V2Li2MgBaO8 in P-3 by PBEsol (remark: without LO-TO splitting) => highest-frequency Γ mode without LO–TO splitting 875 1/cm
zirconium titanium nitride (ZrTi3N2) in Imma by r2SCAN+D3(BJ) => cell volume per atom 13.1 Å^3/atom